{"compound": "La2Rh4Sb3Y", "space_group": "No. 115", "method": "DFT (r2SCAN)", "average Bader volume of La [Å3]": 22.9, "average Bader volume of Y [Å3]": 15.6, "average Bader volume of Rh [Å3]": 22.6, "average Bader volume of Sb [Å3]": 23.9}
{"compound": "Ac3Cs4O8Y", "space_group": "No. 166", "method": "DFT (r2SCAN)", "average Bader volume of Cs [Å3]": 32.2, "average Bader volume of Y [Å3]": 13.8, "average Bader volume of Ac [Å3]": 22.5, "average Bader volume of O [Å3]": 17.2}
{"compound": "AgIrVO6", "space_group": "P-31c", "method": "DFT (r2SCAN)", "average Bader volume of Ag [Å3]": 15.5, "average Bader volume of Ir [Å3]": 10.9, "average Bader volume of V [Å3]": 6.3, "average Bader volume of O [Å3]": 12.0}
{"compound": "Co3Ga5Y2", "space_group": "No. 72", "method": "DFT (r2SCAN)", "average Bader volume of Y [Å3]": 15.1, "average Bader volume of Co [Å3]": 15.5, "average Bader volume of Ga [Å3]": 17.2}
{"compound": "AgCu5F12", "space_group": "No. 2", "method": "r2SCAN+U", "average Bader volume of Ag [Å3]": 15.1, "average Bader volume of Cu [Å3]": 9.3, "average Bader volume of F [Å3]": 12.8}
{"compound": "Ga23O27N5", "space_group": "P1", "method": "DFT (r2SCAN)", "average Bader volume of Ga [Å3]": 7.7, "average Bader volume of O [Å3]": 12.1, "average Bader volume of N [Å3]": 12.4}
{"compound": "Pt3Cu2Ag", "space_group": "P-3m1", "method": "DFT (r2SCAN)", "average Bader volume of Pt [Å3]": 16.7, "average Bader volume of Cu [Å3]": 10.9, "average Bader volume of Ag [Å3]": 14.6}
{"compound": "Ag2Cl8PuSr", "space_group": "No. 2", "method": "r2SCAN+U", "average Bader volume of Ag [Å3]": 20.7, "average Bader volume of Sr [Å3]": 19.3, "average Bader volume of Pu [Å3]": 18.4, "average Bader volume of Cl [Å3]": 32.4}
{"compound": "Li(NH3)BH4 (lithium borohydride monoammoniate)", "space_group": "No. 62", "method": "r2SCAN+rVV10", "average Bader volume of Li [Å3]": 3.4, "average Bader volume of B [Å3]": 3.8, "average Bader volume of N [Å3]": 19.8, "average Bader volume of H [Å3]": 8.1}
{"compound": "Ge2NdPd", "space_group": "No. 63", "method": "DFT (r2SCAN)", "average Bader volume of Nd [Å3]": 20.6, "average Bader volume of Pd [Å3]": 20.1, "average Bader volume of Ge [Å3]": 20.5}
{"compound": "AgAu2", "space_group": "No. 164", "method": "DFT (r2SCAN)", "average Bader volume of Ag [Å3]": 15.7, "average Bader volume of Au [Å3]": 18.5}
{"compound": "SrNi3In2", "space_group": "P6/mmm", "method": "DFT (r2SCAN)", "average Bader volume of Sr [Å3]": 18.8, "average Bader volume of Ni [Å3]": 17.6, "average Bader volume of In [Å3]": 19.5}
{"compound": "Ca2Ir2Zn3In", "space_group": "Cm", "method": "DFT (r2SCAN)", "average Bader volume of Ca [Å3]": 14.0, "average Bader volume of Ir [Å3]": 26.9, "average Bader volume of Zn [Å3]": 17.8, "average Bader volume of In [Å3]": 23.4}
{"compound": "IrScSi", "space_group": "No. 62", "method": "DFT (r2SCAN)", "average Bader volume of Sc [Å3]": 10.3, "average Bader volume of Ir [Å3]": 24.0, "average Bader volume of Si [Å3]": 13.4}
{"compound": "Am (americium)", "space_group": "No. 225", "method": "DFT (r2SCAN)", "average Bader volume of Am [Å3]": 33.7}
{"compound": "I4K2LiRb", "space_group": "No. 63", "method": "r2SCAN+rVV10", "average Bader volume of Rb [Å3]": 32.4, "average Bader volume of K [Å3]": 22.2, "average Bader volume of Li [Å3]": 4.2, "average Bader volume of I [Å3]": 62.6}
{"compound": "CaCl6Rb2Sr", "space_group": "No. 14", "method": "r2SCAN+rVV10", "average Bader volume of Rb [Å3]": 28.7, "average Bader volume of Sr [Å3]": 18.3, "average Bader volume of Ca [Å3]": 12.9, "average Bader volume of Cl [Å3]": 36.5}
{"compound": "Au8CuIn2", "space_group": "No. 71", "method": "DFT (r2SCAN)", "average Bader volume of Cu [Å3]": 11.5, "average Bader volume of Au [Å3]": 19.6, "average Bader volume of In [Å3]": 17.4}
{"compound": "YIrF6", "space_group": "R-3", "method": "DFT (r2SCAN)", "average Bader volume of Y [Å3]": 12.6, "average Bader volume of Ir [Å3]": 14.0, "average Bader volume of F [Å3]": 15.4}
{"compound": "Nb2CP", "space_group": "P63/mmc", "method": "DFT (r2SCAN)", "average Bader volume of Nb [Å3]": 12.1, "average Bader volume of C [Å3]": 11.8, "average Bader volume of P [Å3]": 18.7}
{"compound": "N2Sc4SnZn", "space_group": "No. 187", "method": "DFT (r2SCAN)", "average Bader volume of Sc [Å3]": 10.8, "average Bader volume of Zn [Å3]": 27.2, "average Bader volume of Sn [Å3]": 30.4, "average Bader volume of N [Å3]": 14.9}
{"compound": "Hf4N3", "space_group": "No. 139", "method": "DFT (r2SCAN)", "average Bader volume of Hf [Å3]": 14.2, "average Bader volume of N [Å3]": 12.0}
{"compound": "Ni21P6Sn2", "space_group": "No. 225", "method": "DFT (r2SCAN)", "average Bader volume of Ni [Å3]": 10.9, "average Bader volume of Sn [Å3]": 16.9, "average Bader volume of P [Å3]": 11.9}
{"compound": "Mn2Pt9Sn", "space_group": "P4/mmm", "method": "DFT (r2SCAN)", "average Bader volume of Mn [Å3]": 9.6, "average Bader volume of Pt [Å3]": 16.9, "average Bader volume of Sn [Å3]": 13.3}
{"compound": "NbRuRhGe", "space_group": "I-4m2", "method": "DFT (r2SCAN)", "average Bader volume of Nb [Å3]": 12.4, "average Bader volume of Ru [Å3]": 16.3, "average Bader volume of Rh [Å3]": 16.1, "average Bader volume of Ge [Å3]": 14.2}
{"compound": "FeAuO4", "space_group": "I41md", "method": "r2SCAN+U", "average Bader volume of Fe [Å3]": 7.5, "average Bader volume of Au [Å3]": 12.2, "average Bader volume of O [Å3]": 11.4}
{"compound": "Mo2RuV3", "space_group": "No. 123", "method": "DFT (r2SCAN)", "average Bader volume of V [Å3]": 10.2, "average Bader volume of Mo [Å3]": 17.4, "average Bader volume of Ru [Å3]": 18.4}
{"compound": "BSiY", "space_group": "No. 187", "method": "DFT (r2SCAN)", "average Bader volume of Y [Å3]": 14.9, "average Bader volume of Si [Å3]": 13.4, "average Bader volume of B [Å3]": 17.0}
{"compound": "ScPt2Al2", "space_group": "P21/m", "method": "DFT (r2SCAN)", "average Bader volume of Sc [Å3]": 10.9, "average Bader volume of Pt [Å3]": 30.6, "average Bader volume of Al [Å3]": 7.1}
{"compound": "SrPd6Sb4", "space_group": "P-6m2", "method": "DFT (r2SCAN)", "average Bader volume of Sr [Å3]": 18.5, "average Bader volume of Pd [Å3]": 19.0, "average Bader volume of Sb [Å3]": 21.6}
{"compound": "La2Ni2Sn3", "space_group": "No. 63", "method": "DFT (r2SCAN)", "average Bader volume of La [Å3]": 23.0, "average Bader volume of Ni [Å3]": 16.6, "average Bader volume of Sn [Å3]": 28.3}
{"compound": "BF13Sn5", "space_group": "No. 14", "method": "r2SCAN+rVV10", "average Bader volume of Sn [Å3]": 22.9, "average Bader volume of B [Å3]": 1.0, "average Bader volume of F [Å3]": 14.6}